| formula | space group | method | result |
|---|---|---|---|
| CrP3O9 | P21/c | r2SCAN+U | Bader volume averaged over Cr sites 7.5 Å3; Bader volume averaged over P sites 2.9 Å3; Bader volume averaged over O sites 16.3 Å3 |
| Fe2Ni8Si | C2/m | r²SCAN | bulk resistivity times mean free path along the axis where the product is largest 12.6 ×10⁻¹⁶ Ω m²; spin polarization P of the electric current 71 % |